First-principles data

formula & space group & theory & remark & result \\
\hline
Ag1 Li2 P1 Se4 & I-42m & DFT-HSE06 & - & ρ_calc 4.169 g/cc; nearest-neighbor distance averaged over all atoms 2.351 Å; cell length a 5.898 Å; mean nearest-neighbour (NN) distance of lithium for a coordination number of 4 2.515 Å; mean nearest-neighbour (NN) distance of silver for a coordination number of 4 2.726 Å \\
Ta6W2SeSTe14 & Pm & r2SCAN+rVV10 & - & ρ_calc 8.864 g/cc; nearest-neighbor distance averaged over all atoms 2.726 Å; lattice parameter c 27.86 Å; conventional unit-cell parameter β 94.55 deg; mean nearest-neighbour (NN) distance of selenium for a coordination number of 3 2.616 Å; mean nearest-neighbour (NN) distance of sulfur for a coordination number of 3 2.483 Å \\
ordered Al3Te3.5Se0.5 & Pm & rev-vdW-DF2 & - & ρ_calc 5.074 g/cc; nearest-neighbor distance averaged over all atoms 2.699 Å; cell length a 7.010 Å; unit cell dimension b 3.995 Å; lattice parameter c 13.46 Å; conventional unit-cell parameter β 100.0 deg \\
ordered In0.5Ga0.5AlSe3 & Cm & r2SCAN+D3(BJ) & - & ρ_calc 4.851 g/cc; nearest-neighbor distance averaged over all atoms 2.426 Å; cell length a 19.98 Å; unit cell dimension b 3.859 Å; lattice parameter c 6.326 Å; conventional unit-cell parameter β 91.03 deg \\
ordered BaZn0.5Hg1.5AlGe & C2 & DFT-r2SCAN & - & ρ_calc 7.755 g/cc; nearest-neighbor distance averaged over all atoms 2.838 Å; cell length a 6.455 Å; unit cell dimension b 11.72 Å; lattice parameter c 6.462 Å; conventional unit-cell parameter β 91.62 deg \\
ordered Cu3Zn0.5Cd0.5Sn2O6 & I4mm & r2SCAN+rVV10 & - & ρ_calc 5.932 g/cc; nearest-neighbor distance averaged over all atoms 2.006 Å; cell length a 5.416 Å; lattice parameter c 23.39 Å; mean nearest-neighbour (NN) distance of cadmium for a coordination number of 8 2.505 Å; mean nearest-neighbour (NN) distance of zinc for a coordination number of 8 2.363 Å \\
C1 Sn3 & Pmmn & DFT-r2SCAN & - & ρ_calc 6.162 g/cc; nearest-neighbor distance averaged over all atoms 2.212 Å; cell length a 3.694 Å; unit cell dimension b 8.308 Å; lattice parameter c 6.465 Å; average Sn nearest-neighbor distance 2.215 Å \\
Fe1 Ni2 Pd1 Pt1 & P1 & DFT-r2SCAN & - & ρ_calc 12.26 g/cc; nearest-neighbor distance averaged over all atoms 2.526 Å; cell length a 4.561 Å; unit cell dimension b 5.274 Å; lattice parameter c 5.859 Å; mean nearest-neighbour (NN) distance of nickel for a coordination number of 12 2.617 Å \\
Cu4 Fe3 Ga1 S8 & C2 & DFT-r2SCAN & not the ground state & ρ_calc 4.231 g/cc; nearest-neighbor distance averaged over all atoms 2.274 Å; cell length a 7.470 Å; unit cell dimension b 10.53 Å; lattice parameter c 7.465 Å; conventional unit-cell parameter β 90.06 deg \\
ordered KNi2Te1.5Se0.5 & Amm2 & DFT-r2SCAN & - & ρ_calc 5.590 g/cc; nearest-neighbor distance averaged over all atoms 2.622 Å; cell length a 5.794 Å; unit cell dimension b 5.938 Å; lattice parameter c 13.38 Å; mean nearest-neighbour (NN) distance of tellurium for a coordination number of 4 2.515 Å \\
Ba5 O8 Pb3 & I4mm & HSE06+D3 & - & ρ_calc 7.585 g/cc; nearest-neighbor distance averaged over all atoms 2.385 Å; cell length a 8.941 Å; lattice parameter c 7.866 Å; mean nearest-neighbour (NN) distance of lead for a coordination number of 4 2.357 Å; mean nearest-neighbour (NN) distance of barium for a coordination number of 4 2.570 Å \\
Co1 Mo4 Ni1 Ru6 & Cm & DFT-r2SCAN & - & ρ_calc 11.17 g/cc; nearest-neighbor distance averaged over all atoms 2.618 Å; cell length a 26.13 Å; unit cell dimension b 2.721 Å; lattice parameter c 4.710 Å; conventional unit-cell parameter β 100.4 deg \\
ordered MgS0.6Te0.4 & Immm & DFT-HSE06 & - & ρ_calc 3.759 g/cc; nearest-neighbor distance averaged over all atoms 2.649 Å; cell length a 3.854 Å; unit cell dimension b 5.533 Å; lattice parameter c 19.59 Å; mean nearest-neighbour (NN) distance of tellurium for a coordination number of 6 2.903 Å \\
Fe1 Ir1 Ta5 V1 & Pmm2 & DFT-r2SCAN & - & ρ_calc 15.61 g/cc; nearest-neighbor distance averaged over all atoms 2.573 Å; cell length a 5.058 Å; unit cell dimension b 5.076 Å; lattice parameter c 4.986 Å; mean nearest-neighbour (NN) distance of vanadium for a coordination number of 14 2.928 Å \\
Ag1 Bi1 Ca1 & Pnma & DFT-r2SCAN & - & ρ_calc 7.424 g/cc; nearest-neighbor distance averaged over all atoms 3.056 Å; cell length a 7.874 Å; unit cell dimension b 4.659 Å; lattice parameter c 8.705 Å; mean nearest-neighbour (NN) distance of bismuth for a coordination number of 9 3.149 Å \\
La2 Pd5 Pt7 Sb2 & Fmm2 & DFT-r2SCAN & - & ρ_calc 14.29 g/cc; nearest-neighbor distance averaged over all atoms 2.839 Å; cell length a 8.274 Å; unit cell dimension b 8.275 Å; lattice parameter c 16.42 Å; mean nearest-neighbour (NN) distance of palladium for a coordination number of 12 2.918 Å \\